Simulation summary

Al4GaInP2Sb4 (Cm)
functional: GAM
bulk elastic modulus: 50 GPa